PBEsol predicts that Mo3Al (Pm-3n, no. 223) (on the lattice of V3Al) has a mean distance to the nearest neighbour of 2.452 Å and a mean distance from the Mo site to its 14 nearest neighbours of 2.768 Å.
PBE predicts that SnSiO4 (P2) (+2% biaxial strain in the (001) plane, other dimensions held) has a mean distance to the nearest neighbour of 1.725 Å, a shortest distance from Si to its first shell of neighbours of 1.625 Å and a longest distance from Si to its first shell of neighbours of 1.653 Å.
PBEsol gives indium (Cmce, no. 64) a mean distance to the nearest neighbour of 2.840 Å, a lattice constant a of 5.165 Å, a lattice constant b of 8.699 Å, a lattice constant c of 5.044 Å and a mean distance from the In site to its 7 nearest neighbours of 3.051 Å.
PBE gives beta-cesium lead triiodide (+2% biaxial strain in the (001) plane, other dimensions held) a mean distance to the nearest neighbour of 3.425 Å, a shortest distance from I to its first shell of neighbours of 3.255 Å and a longest distance from I to its first shell of neighbours of 3.272 Å.